DFT results

(001)-oriented polar orthorhombic Hf$_{0.5}$Zr$_{0.5}$O$_{2}$ (space group Pca2_1) between short-circuited (110)-oriented molybdenum electrodes, 8 cation planes thick, ordered alloy, bcc Mo strained to fit the film, abrupt single-domain model, polarization counted from cubic fluorite, with Y in place of all the outermost cations and 1/2 O removed for each outermost cation at its top interface; RPBE on r2SCAN+rVV10 geometries (remark: not checked against measurements; such voltages were far off in lab checks, mostly with the wrong sign); top-minus-bottom electron barrier asymmetry at D = 0, expressed as a voltage: 0.73 V
a shorted capacitor of wurtzite Al0.67Sc0.33N (0001) between Pt(111) electrodes, 8 cation planes thick, ordered alloy with zigzag chains of the rarer cation, fcc Pt strained to fit the film, abrupt single-domain model, with 1/3 N added for each outermost cation at its top interface; RPBE on r2SCAN+rVV10 geometries (remark: not checked against measurements; such voltages were far off in lab checks, mostly with the wrong sign); top-minus-bottom electron barrier asymmetry at D = 0, expressed as a voltage: 0.22 V
a shorted capacitor of tetragonal (P4mm) BaTiO3 (001) between RuO2-ended SrRuO3(001) electrodes, 17 cation planes thick, ending in BaO, cubic perovskite SrRuO3 strained to fit the film, abrupt single-domain model, with Pb in place of all the outermost cations at its top interface; RPBE on r2SCAN+rVV10 geometries (remark: not checked against measurements; sensitive to spin; a band edge may be pinned at the Fermi level; a band edge is near the Fermi level in r2SCAN+rVV10, so carriers may spill into the film; such voltages were far off in lab checks, mostly with the wrong sign); top-minus-bottom electron barrier asymmetry at D = 0, expressed as a voltage: -0.06 V
(001)-oriented polar orthorhombic Hf$_{0.5}$Zr$_{0.5}$O$_{2}$ (space group Pca2_1) between short-circuited (110)-oriented tungsten electrodes, 8 cation planes thick, ordered alloy, bcc W strained to fit the film, abrupt single-domain model, polarization counted from cubic fluorite, with W in place of all the outermost cations and 1 O added for each outermost cation at its top interface; TASK on r2SCAN+rVV10 geometries (remark: not checked against measurements; such voltages were far off in lab checks, mostly with the wrong sign); top-minus-bottom electron barrier asymmetry at D = 0, expressed as a voltage: 0.15 V
(111)-oriented polar orthorhombic Hf$_{0.5}$Zr$_{0.5}$O$_{2}$ (space group Pca2_1) between short-circuited (0001)-oriented ruthenium electrodes, 6 cation planes thick, ordered alloy, hcp Ru strained to fit the film, abrupt single-domain model, polarization counted from cubic fluorite, with Ta in place of all the outermost cations and 1/2 O added for each outermost cation at its top interface; LDA on r2SCAN+rVV10 geometries (remark: not checked against measurements; such voltages were far off in lab checks, mostly with the wrong sign); top-minus-bottom electron barrier asymmetry at D = 0, expressed as a voltage: -0.47 V
T-phase (P4mm) PbTiO$_{3}$ (001) layer between two grounded Pt (001) contacts, 17 cation planes thick, ending in PbO, fcc Pt strained to fit the film, abrupt single-domain model, with La in place of all the outermost cations at its top interface; RPBE on r2SCAN+rVV10 geometries (remark: not checked against measurements; carriers spilled into the film in r2SCAN+rVV10, so barriers and fields reflect a pinned band edge, not the interface; a band edge is near the Fermi level in r2SCAN+rVV10, so carriers may spill into the film; such voltages were far off in lab checks, mostly with the wrong sign); top-minus-bottom electron barrier asymmetry at D = 0, expressed as a voltage: -0.48 V
w-Al$_{0.67}$Sc$_{0.33}$N(0001) capacitor (Al(111) electrodes, shorted, V = 0), 8 cation planes thick, ordered alloy with zigzag chains of the rarer cation, fcc Al strained to fit the film, abrupt single-domain model, with 1/3 N removed and 1/3 O added for each outermost cation at its top interface; r2SCAN+rVV10 (remark: not checked against measurements; an electrode reconstructed; such voltages were far off in lab checks, mostly with the wrong sign); top-minus-bottom electron barrier asymmetry at D = 0, expressed as a voltage: -0.38 V